Computed values

crystal; space group; case; method; remark; result
O vacancy with 2 N in place of 2 O beside it near the interface of amorphous HfO2 on amorphous InGaZn4O7; -; 0.6 Å into the amorphous InGaZn4O7 from interface 1; TASK; "one site in one model; the glass itself may hold the carrier; involves a charge at which two N have bonded as N2 or its anion; the defect moves or rebonds away from this site; includes a wider rearrangement of the stack; an unsure charge correction; the same calculation in HSE06 missed its lab check"; thermodynamic charge-state transition energy (+6/+2) measured from the valence band top of amorphous InGaZn4O7 0.79 eV
SrF2(111) surface; -; reaction Sr(NMe2)* + F* + HNMe2(g) → Sr(NMe2)2* + HF(g) at a top Sr atom (originally bonded to 7 F), 1.29 nm² cell; HSE06-D3(BJ)//r²SCAN+rVV10; not checked against measurements; ΔE_uptake of the ligand 2.08 eV
molybdenum phosphide; P-6m2, hexagonal; suspended (0001)-oriented film, 3.02 nm in thickness,, 19 atomic layers, both faces Mo-terminated, with 5.5 F atoms/nm² adsorbed in an ordered layer on the top face, 300 K, current along [1-100]; PBEsol on rescaled r²SCAN geometries; not checked against measurements; "ballistic conductance per unit width at E − E_F = -0.2 eV 23.5 G₀/nm; ballistic conductance per unit width at E − E_F = -0.1 eV 23.3 G₀/nm; ballistic conductance per unit width at E − E_F = +0.1 eV 22.0 G₀/nm; ballistic conductance per unit width at E − E_F = +0.2 eV 21.1 G₀/nm"
OH-terminated m-HfO2(001) (7.6 bridging OH nm⁻²); -; "surface Hf atom (bonded to 5 O, and to F of the adsorbate; 1.2 Å below the adsorbate-free surface's top heavy atom) beside reacted MoF6 (split into F5MoO (with O from the slab, on Hf) and F (on Hf)), coverage 0.95 per nm²"; r²SCAN+rVV10; other products may be lower; "Hf-O bond length (min) 2.01 Å; Hf-O bond length (max) 2.21 Å; r(Hf_surf–F_ads) 2.06 Å"
4H-silicon carbide; P6_3mc, hexagonal; pair made of Cl replacing C and Al replacing Si, 4H polytype, charge 0, on the Si site with 4 C at 1.89 to 1.90 Å and the C site with 4 Si at 1.88 to 1.90 Å, atom: Cl with 3 Si at 2.23 to 2.60 Å and 1 Al at 2.28 Å, part of the defect; r²SCAN ΔSCF; such values missed their lab check, which had only other elements; "Cl 2p core-level binding energy shift relative to substitutional Cl on the C site in charge state +3 -1.62 eV; initial-state component of the Cl 2p XPS chemical shift, referenced to chlorine substituting for carbon in the +3 charge state -1.75 eV; Cl 2p XPS shift due to final-state effects (referenced to chlorine substituting for carbon in the +3 charge state) 0.13 eV"
aluminum fluoride; -; fluorine recoil atom, α-AlF3 structure, bonded to 2 Al, 176-atom cell at 0 K, kicked about 3° off [0001], 54° from pointing at a bonded neighbour, on a line that passes 0.8 Å from the F atom 4.1 Å ahead; r²SCAN molecular dynamics; -; "greatest distance of the primary recoil atom from its original site for an initial kinetic energy of 11.9 eV 2.29 Å; greatest distance of the primary recoil atom from its original site for an initial kinetic energy of 14.3 eV 2.73 Å; greatest distance of the primary recoil atom from its original site for an initial kinetic energy of 15.7 eV 3.09 Å; greatest distance of the primary recoil atom from its original site for an initial kinetic energy of 17.2 eV 3.54 Å"
hexagonal gallium nitride; -; pair made of In replacing Ga and F replacing N, charge +2, atom: N with 3 Ga at 1.92 to 1.96 Å and 1 In at 2.07 Å, 2.1 Å from the defect; r²SCAN ΔSCF; such values missed their lab check; "N 1s core-electron binding energy shift (ΔCEBE) relative to the pristine lattice 0.74 eV; initial-state component of the nitrogen 1s XPS chemical shift, referenced to the defect-free host 0.83 eV; final-state contribution to the N 1s core-level shift relative to the perfect crystal -0.09 eV"
the reaction NiCp(NO)* → Ni(Cp)* + NO* on Si-terminated NiSi2(111) precovered with 7.8 H per nm²; -; 1.15 nm² cell; r²SCAN+rVV10//rev-vdW-DF2; "the same calculation in rev-vdW-DF2 missed its lab check on clean surfaces' barriers; the layer rearranges into a higher form than its reference, and a lower one may exist; it binds differently on the clean surface"; ΔE_a,app (covered − clean), with gas-phase reference states 1.26 eV